First-principles data

| crystal | space group | case | theory | remark | result |
|---|---|---|---|---|---|
| diamond cubic elemental silicon | No. 227 | defect pair of substitutional carbon and substitutional gold, charge 0, spin 1/2, about Cs symmetry, nucleus: Si with 4 Si at 2.36 Å, 3.87 Å from the atom with the most spin | r²SCAN on HSE06 geometries | - | net spin on the atom (in its Voronoi cell) 0.023 electrons |
| hafnium zirconate (HfZrO4) | No. 7 | copper-for-hafnium substitution, polar orthorhombic phase, Hf and Zr in alternate (001) planes, charge 0, spin 3/2, about C1 symmetry, nucleus: Cu with 6 O at 1.96 to 2.17 Å, part of the defect and with the most spin | DD-PBE0 on HSE06 geometries | a lower, rearranged state exists | net spin on the atom (in its Voronoi cell) 1.003 electrons |
| 4H-carborundum | No. 186 | defect pair of a boron-for-carbon substitution and a boron-for-carbon substitution, 4H polytype, charge -1, spin 1/2, on the quasi-cubic site of C and the quasi-cubic site of C, about Cs symmetry, nucleus: Si with 3 C at 1.89 to 1.91 Å and 1 B at 1.92 Å, 1.92 Å from the atom with the most spin, mean of 2 alike | HSE06 | - | net spin on the atom (in its Voronoi cell) 0.001 electrons; net s spin on the atom (in its PAW sphere) -0.002 electrons; net p spin on the atom (in its PAW sphere) -0.004 electrons; net d spin on the atom (in its PAW sphere) 0.004 electrons |
| alpha-quartz SiO2 | P3221 | vacancy of O, charge -1, spin 1/2, about C1 symmetry, nucleus: Si with 3 O at 1.66 to 1.70 Å and 1 Si at 2.43 Å, 2.43 Å from the atom with the most spin | PBEsol on HSE06 geometries | a lower, rearranged state exists | net spin on the atom (in its Voronoi cell) 0.280 electrons |
| monoclinic hafnium dioxide | No. 14 | interstitial iron, charge 0, spin 1, about C1 symmetry, nucleus: Fe with 3 O at 1.96 to 2.04 Å and 4 Hf at 2.55 to 2.75 Å, part of the defect and with the most spin | HSE06 | - | net spin on the atom (in its Voronoi cell) 2.580 electrons; net s spin on the atom (in its PAW sphere) -0.004 electrons; net p spin on the atom (in its PAW sphere) -0.017 electrons; net d spin on the atom (in its PAW sphere) 2.636 electrons |
| hafnon (hafnium(IV) silicate) | - | defect pair of an oxygen monovacancy and a nitrogen-for-oxygen substitution, charge 0, spin 1/2, about Cs symmetry, nucleus: Si with 1 N at 1.63 Å and 2 O at 1.64 Å, with the most spin | PBEsol on HSE06 geometries | this charge is never the stable one | net spin on the atom (in its Voronoi cell) 0.424 electrons |
| sinoite (disilicon dinitride oxide) | - | defect pair of interstitial hydrogen and an oxygen-on-nitrogen antisite defect, charge -1, spin 1/2, about C1 symmetry, nucleus: Si with 1 H at 1.47 Å, 1 O at 1.66 Å, 2 N at 1.80 to 1.81 Å and 1 Si at 2.48 Å, 2.48 Å from the atom with the most spin | HSE06 | this charge is never the stable one | net spin on the atom (in its Voronoi cell) 0.163 electrons; net s spin on the atom (in its PAW sphere) 0.001 electrons; net p spin on the atom (in its PAW sphere) 0.036 electrons; net d spin on the atom (in its PAW sphere) 0.029 electrons |
| β-trisilicon tetranitride | No. 176 | nitrogen monovacancy, charge -2, spin 1/2, on the N site with 3 Si at a mean 1.74 Å, about Cs symmetry, nucleus: Si with 3 N at 1.79 to 1.82 Å and 1 Si at 2.47 Å, 2.47 Å from the atom with the most spin, mean of 2 alike | DD-PBE0 on HSE06 geometries | - | net spin on the atom (in its Voronoi cell) 0.187 electrons |
| zinc-blende SiGe | F-43m | vacancy of Si, an ordered alloy, charge +1, spin 1/2, about C3v symmetry, nucleus: Si with 4 Ge at 2.40 Å, 4.68 Å from the atom with the most spin, mean of 3 alike | DD-PBE0 on HSE06 geometries | sensitive to the k-mesh | net spin on the atom (in its Voronoi cell) 0.000 electrons |
| rutile tin(IV) oxide | - | tin monovacancy, charge -3, spin 1/2, about C1 symmetry, nucleus: Sn with 6 O at 1.96 to 2.11 Å, 3.84 Å from the atom with the most spin | r²SCAN on HSE06 geometries | - | net spin on the atom (in its Voronoi cell) -0.001 electrons |
| zinc blende gallium monoarsenide | No. 216 | native arsenic interstitial, charge 0, spin 1/2, about Cs symmetry, nucleus: As with 4 Ga at 2.43 to 2.48 Å, 4.63 Å from the atom with the most spin, mean of 2 alike | DD-PBE0 on HSE06 geometries | - | net spin on the atom (in its Voronoi cell) 0.036 electrons |
| wurtzite gallium mononitride | No. 186 | interstitial fluorine, charge 0, spin 1/2, about Cs symmetry, nucleus: Ga with 4 N at 1.93 to 1.95 Å, 4.1 Å from the atom with the most spin, mean of 2 alike | DD-PBE0 on HSE06 geometries | this charge is never the stable one | net spin on the atom (in its Voronoi cell) 0.003 electrons |
| h-BN | P63/mmc | O on N's site, at the measured lattice, charge 0, spin 1/2, about Cs symmetry, nucleus: N with 3 B at 1.43 to 1.46 Å, 3.88 Å from the atom with the most spin, mean of 2 alike | r²SCAN on HSE06 geometries | - | net spin on the atom (in its Voronoi cell) 0.000 electrons |
| zinc blende indium monophosphide | - | indium monovacancy, charge -2, spin 1/2, about C3v symmetry, nucleus: In with 4 P at 2.56 Å, 4.79 Å from the atom with the most spin, mean of 3 alike | r²SCAN on HSE06 geometries | - | net spin on the atom (in its Voronoi cell) -0.001 electrons |
| hexagonal lanthanum(III) oxide | - | fluorine-for-oxygen substitution, charge 0, spin 1/2, on the O site with 6 La at a mean 2.73 Å, about C3v symmetry, nucleus: La with 7 O at 2.37 to 2.86 Å, with the most spin, mean of 3 alike | r²SCAN on HSE06 geometries | this charge is never the stable one; the defect's images may have set the spin's place | net spin on the atom (in its Voronoi cell) 0.091 electrons |